NiRuY3 [Pmmn] | r2SCAN | mean Bader effective charge QB of Y: 1.36 e | mean Bader effective charge QB of Ni: -1.73 e | mean Bader effective charge QB of Ru: -2.34 e
Fr3InAs2 [Ibam] | r2SCAN+rVV10 | calculated minimum direct energy gap: 0.37 eV | calculated band gap in the presence of spin-orbit coupling: 0.34 eV | calculated min. direct gap (incl. SOC): 0.39 eV